compound	space group	theory	result
rhombohedral Hf2ZrCu9	R-3m	r²SCAN	absolute local spin moment on Zr including SOC 0.25 μB; total spin moment M_spin with spin–orbit coupling (SOC) 0.84 μB per formula unit
orthorhombic Rb3TlTe4	Immm	r²SCAN+rVV10	Rb 4p orbital occupancy per atom 6.0; band center ε_4p − E_VBM of occupied Rb states -11.24 eV; Tl 6s orbital occupancy per atom 1.9; band center ε_6s − E_VBM of occupied Tl states -5.16 eV; Tl 6p orbital occupancy per atom 1.3; Te 5s orbital occupancy per atom 1.8
tetragonal Mo2CrGe	P42/mmc	r²SCAN	average spin moment per Cr atom including induced moments 1.95 μB
MgHgTe2	R3m	r²SCAN+rVV10	calculated min. direct gap 0.63 eV; calculated electronic band gap E_g with SOC included 0.39 eV
cubic Y2Ni6B	Fm-3m	r²SCAN	mean Bader effective charge Q_B of Y 1.60 e; mean Bader effective charge Q_B of Ni -0.45 e; mean Bader effective charge Q_B of B -0.48 e
tetragonal Ca2Pt4CuAl3	P-4m2	r²SCAN	electric field gradient (EFG) V_zz at calcium nuclei 1.70 ×10²¹ V/m²; EFG asymmetry parameter η at the Ca site 0.33; magnitude of e²qQ/h at the Ca site 1.68 MHz; highest ν_NQR(Ca) 0.356 MHz; electric field gradient (EFG) V_zz at copper nuclei -0.17 ×10²¹ V/m²; EFG asymmetry parameter η at the Cu site 0.00
monoclinic La4RhPt	C2/c	r²SCAN	La 5d orbital occupancy per atom 2.1; occupied La 5d band center relative to the Fermi level -1.76 eV; La 4f orbital occupancy per atom 0.2; occupied La 4f band center relative to the Fermi level -2.18 eV; Rh 4d orbital occupancy per atom 8.3; occupied Rh 4d band center relative to the Fermi level -2.81 eV
LaAu2Bi	P63/mmc	r²SCAN+rVV10	La 5d orbital occupancy per atom 2.2; occupied La 5d band center relative to the Fermi level -2.76 eV; La 4f orbital occupancy per atom 0.2; occupied La 4f band center relative to the Fermi level -2.41 eV; Au 5d orbital occupancy per atom 9.6; occupied Au 5d band center relative to the Fermi level -4.63 eV